Computed values

With PBE0-D3(BJ)//ωB97X-D3(BJ), we obtain for the loss of Br⁻ from BiBr<sub>2</sub> on gas-phase electron attachment to leave neutral BiBr (remark: not checked against measurements) a thermochemical threshold energy at 0 K of -0.93 eV.
With r2SCAN+rVV10//rev-vdW-DF2, we obtain for the reaction cyclo[C(CH3)(O)CHCHCHCH]* → (MeCp)* + O* on Ir(111) (remark: not checked against measurements) a reaction energy (each species adsorbed separately) of -0.48 eV.
Calculations on the reaction Mo(cht)(CO)3 → Mo(cht)(CO)2* + CO (Mo(cht)(CO)3 = tricarbonyl(cycloheptatriene)molybdenum) at a full inhibitor layer of butanal (bound by butanal → C4H8O*; 0.9 per nm²) on amorphous Si<sub>3</sub>N<sub>4</sub> surface with 4.3 NH<sub>2</sub> nm⁻² and 4.3 NH nm⁻² (simulation cell cross-section 1.16 nm²) with optB88-vdW//r2SCAN+rVV10 (remark: not checked against measurements; an unconfirmed saddle; its edge-sharing tetrahedra may be unusually reactive; one patch of a glass that a learned potential made; the slab has a lower form) yield a transition-state energy (relative to the separated reactants) of 0.29 eV, an activation barrier (from the adsorbed state) of 1.38 eV and a shift of the transition-state energy by the inhibitor (inhibited less uninhibited surface, each at its best site) of -0.18 eV.
Calculations on the reaction [C5H6O2]H* + Ru(EtCp)(dmpd) → [C5H6O2]Ru(EtCp)* + Hdmpd (Ru(EtCp)(dmpd) = (2,4-dimethylpentadienyl)(ethylcyclopentadienyl)ruthenium) at a full inhibitor layer of acetylacetone (enol) (bound by Hacac → C5H7O2* + ½ H2; 2.5 per nm²), less one molecule per cell, on bare Ru(0001) surface (surface cell area 1.57 nm², p = 10 Pa) with transition-state theory on rev-vdW-DF2//r2SCAN+rVV10 (remark: not checked against measurements; with estimated vibrations) yield a log10 of the rate constant of the reaction from the adsorbed state in s⁻¹ (250 °C) of -5.8.
With r2SCAN on r2SCAN+rVV10 geometries, we obtain for intact adsorbed TaCl5 on amorphous SiO2 with 4.1 OH per nm² (coverage 0.69 per nm²) (remark: one small patch, and a learned potential made the glass; the surface is metastable, as it has a lower form) a shift of the vacuum level by the adsorbate (relative to the adsorbate-free surface) of 0.41 eV.
Calculations on a free-standing (100) slab of monoclinic (P21/c) ZrO<sub>2</sub> with 6 cation layers (O → NH substitution, 1 per 28 Å² on each side) with r2SCAN+rVV10 (remark: not checked against measurements) yield a mean bond length of O bound to 2 cations (at the surface) of 2.00 Å, a mean Bader charge of O bound to 2 cations (at the surface) of -1.24 e, a mean bond length of O bound to 4 cations (at the surface) of 2.24 Å, a mean Bader charge of O bound to 4 cations (at the surface) of -1.39 e, a mean bond length of OH bound to 2 cations (at the surface) of 2.17 Å and a mean Bader charge of OH bound to 2 cations (at the surface) of -0.70 e.
With ωB97M-V with measured sublimation enthalpies and rev-vdW-DF2's formation energy of the solid, we obtain for the reaction Nb(CH3O)5(g) + Si2H6(g) → NbSi2(s) + 5 CO(g) + 21/2 H2(g) (remark: this method missed its lab check) a reaction enthalpy at 298 K of 5.51 eV.
Calculations on the reaction [C4H10O3P]H* + Hf(OtBu)4 → [C4H10O3P]Hf(OtBu)3* + tBuOH (Hf(OtBu)4 = tetrakis(tert-butoxo)hafnium) at a full inhibitor layer of butylphosphonic acid (bound by BuPO3H2 → PC4H10O3* + ½ H2; 5.4 per nm²), less one molecule per cell, on bare W(110) surface (simulation cell cross-section 1.48 nm²) with r2SCAN+rVV10 (remark: an inhibitor lifts off the surface, over an unknown barrier; an unconfirmed saddle; the reference layer relaxed to a lower form) yield a reacting H-O distance at the transition state (shorter of two) of 1.10 Å, a reacting H-O distance at the transition state (longer of two) of 1.35 Å, a reacting Hf-O distance at the transition state (shorter of two) of 2.09 Å and a reacting Hf-O distance at the transition state (longer of two) of 2.39 Å.
Calculations on the gas-phase dissociation AlCpH → AlCp + H with CCSD(T)//ωB97X-D3(BJ) (remark: not checked against measurements) yield a bond dissociation energy at 0 K of 1.13 eV.
Calculations on the gas-phase dissociative ionization e⁻ + MoCl3(NMe2) → MoCl3 + NMe2⁺ + 2 e⁻ with ωB97M-V//ωB97X-D3(BJ) (remark: not checked against measurements; a ground state's spin is unsure; the ion is taken intact, though it has a lower isomer) yield a thermochemical threshold energy at 0 K of 11.59 eV.
Calculations on the sublimation 1/2 W2Br8S2(s) → WBr4S(g) (molecular crystal, space group P21/c, 2 formula units per primitive cell) with PBE0-D4//rev-vdW-DF2 (remark: the same calculation in rev-vdW-DF2 missed its lab check on differences between like compounds) yield a static sublimation energy (no vibrations) of 112.6 kJ/mol and a sublimation enthalpy at 298 K of 107.7 kJ/mol.
With r2SCAN+rVV10, we obtain for the reaction HfCp(NMe2)3 → C11H22HfN3* + H* (by C-H scission; HfCp(NMe2)3 = (cyclopentadienyl)tris(dimethylamido)hafnium) at a full inhibitor layer of HCOOH (bound by HCOOH → CHO2* + ½ H2; 6.7 per nm²), less one molecule per cell, on bare Cu(111) surface (simulation cell cross-section 1.48 nm²) (remark: not checked against measurements) a transition-state energy (relative to the separated reactants) of -0.59 eV, an activation barrier (from the adsorbed state) of 0.38 eV, a shift of the transition-state energy by the inhibitor (inhibited less uninhibited surface, each at its best site) of 0.05 eV and a reaction energy (from the separated reactants to the adsorbed products) of -1.08 eV.
With HSE06, we obtain for Pca2₁ ZrO<sub>2</sub> with 6.25% Ba on cation sites, compensated by vacancies on 3.12% of O sites (σ = 0, single SQS configuration, Zr<sub>30</sub>Ba<sub>2</sub>O<sub>62</sub>) (remark: not checked against measurements) a mean optical permittivity of 4.61.
With HSE06 ΔSCF on r2SCAN geometries, we obtain for a Zn atom (neighbours O at 1.97, 1.98, 2.16 and 2.33 Å; H at 1.68 Å; nearest metal Zn at 2.85 Å; 1.68 Å from the defect) at interstitial H (charge -1; as H on metal; nearest metals Zn at 1.7 Å, Zn at 1.9 Å, Zn at 2.1 Å, Ga at 2.7 Å and Zn at 2.7 Å) in amorphous InGaZnO<sub>4</sub> with a low mass density of 5.53 g cm⁻³ (remark: not checked against measurements; a learned potential made the glass; usually not the lowest form at this charge; without the cell's charged background, about 0.2 eV higher per unit of positive charge) a core-level Zn 2p binding-energy shift (relative to its element's mean in the defect-free film) of -0.31 eV.
With r2SCAN+rVV10, we obtain for a free-standing (-111) film of 5 cation layers cut from monoclinic (P21/c) Hf0.5Zr0.5O2 (Hf and Zr in alternate planes, with 3 HCl taken up on each face per 44 Å² cell) (remark: the same calculation in HSE06 missed its lab check; sensitive to the arrangement of H; the k-mesh can miss a band edge) an ionisation energy (from the bulk band edge, mean of both faces) of 8.74 eV.
Calculations on the breaking of the Si–C bond in Si(OH)F<sub>2</sub>-CH<sub>2</sub>SiH<sub>3</sub> (model cluster for SiC or SiCO) by aqueous HF (associative alternative to the lowest reaction path identified, at 1 M etchant with 3 more explicit waters) with ωB97M-V/SMD//B3LYP-D4 (remark: this method missed its lab check) yield a Gibbs energy barrier at 25 °C (largest rise from the reactants or any minimum reached first) of 146.4 kJ/mol.
With HSE06, we obtain for Sc-doped t-HfO<sub>2</sub> (P42/nmc) with 6.25% cation substitution, 1.56% charge-compensating and 3.12% uncompensated O vacancies per O site (σ = 0, single SQS configuration, Hf<sub>30</sub>Sc<sub>2</sub>O<sub>61</sub>) (remark: not checked against measurements; the tetragonal cell is distorted, and is tetragonal only on average) a mean optical permittivity of 4.66.
With ωB97M-V//PBE0-D3(BJ), we obtain for the gas-phase reaction Zr(vinyl)4 → ZrH(vinyl)3 + C2H2 (remark: not checked against measurements) a reaction enthalpy at 298 K of 170.7 kJ/mol, a Gibbs energy of reaction at 298 K and 1 bar of 135 kJ/mol, a Gibbs energy of reaction at 500 K and 1 bar of 109 kJ/mol and a Gibbs energy of reaction at 700 K and 1 bar of 83 kJ/mol.
With optB88-vdW//rev-vdW-DF2, we obtain for the reaction Co(CO)4(g) → Co(s) + 2 C(s) + 2 CO2(g) (remark: this method missed its lab check, putting depositions too far uphill) an electronic reaction energy of -2.55 eV, a reaction free energy with each gas at 1 bar (200 °C) of -2.62 eV, a reaction free energy with each gas at 1 bar (300 °C) of -2.65 eV and a reaction free energy with each gas at 1 bar (400 °C) of -2.67 eV.
Calculations on SiHBr adsorbate on the silicon-terminated (112) face of tetragonal-phase WSi<sub>2</sub> with r2SCAN+rVV10//rev-vdW-DF2 (remark: the same calculation in rev-vdW-DF2 missed its lab check; the surface itself rearranges) yield a formation energy (against SiH4(g), HBr(g) and H2(g)) of -1.70 eV.
With ωB97M-V//r2SCAN+rVV10, we obtain for the etch step *TiCl3 + HCl(g) → *TiCl3-Cl + H (on 1 O) (HCl splitting its H-Cl bond; once the site has reacted with 3 HCl) on clean anatase TiO<sub>2</sub>(101) (1.16 nm^2 surface supercell) (remark: not checked against measurements; other bonds change too; the product isn't quite the equation's) a reaction energy (from the separated reactants to the product) of -0.86 eV.
Calculations on Pd at the coincidence interface of Cu(111) with N-terminated TiN(111) (substituting for Cu 0.8 Å from the interface plane, one solute atom per 0.66 nm², matched at 4:3 surface cells, rotated by 30°, TiN strained by -2.4% and -2.4%) with r2SCAN (remark: not checked against measurements; an idealized interface, with no sites tried inside the TiN) yield a segregation energy from a substitutional site in bulk Cu (negative if bound) of 0.45 eV.
Calculations on a Si atom (in C3H9Si; bonded to 3 C, and to O of the surface) of reacted SiHMe3 (split into C3H9Si (on O) and H (on Mo)) on O-covered Mo(110) (0.50 ML, threefold sites, 2×1) (0.89 nm⁻² coverage) with PBEsol ΔSCF on r2SCAN+rVV10 geometries (remark: not checked against measurements; other products may be lower) yield a core-level Si 2p3/2 binding-energy shift (relative to Si bonded to H and 3 C in gaseous SiHMe3, after adding the adsorbate-free surface's work function) of 0.03 eV.
With PBEsol + Boltzmann transport with a constant mean free path, we obtain for yttrium aluminum carbide (Y<sub>5</sub>Al<sub>3</sub>C<sub>4</sub>) (P4/mbm) (r2SCAN-relaxed structure) (remark: not checked against measurements) a transverse orbital magnetoresistance Δρ/ρ (averaged over three axes, with field times mean free path at 100 T nm) of 1.6 %, a transverse orbital magnetoresistance Δρ/ρ (averaged over three axes, with field times mean free path at 1000 T nm) of 47 %, a longitudinal orbital magnetoresistance Δρ/ρ (averaged over three axes, with field times mean free path at 100 T nm) of 0.53 % and a longitudinal orbital magnetoresistance Δρ/ρ (averaged over three axes, with field times mean free path at 1000 T nm) of 10 %.